{"formula": "(10-10) surface of GaN, capped with one NH2 per top-layer Ga and one H per top-layer N, in which 6.1 NH2 per nm² have been replaced by Br", "case": "0.99 nm² cell", "xc": "r2SCAN+rVV10", "remark": "from a provisional projection", "ICOHP(Br-Ga), mean for added Br bonded to 1 Ga [eV]": -6.46, "ICOBI_avg (Br–Ga) for added Br with 1 Br–Ga bonds": 0.91}